DFT results

r²SCAN+rVV10 gives SnTe8VW2 in No. 156 (remark: doubtful) a heat of formation of -0.01 eV/atom.
MS2 gives Au3Hf2Rh in No. 99 a cell volume per atom of 17.3 A^3/atom.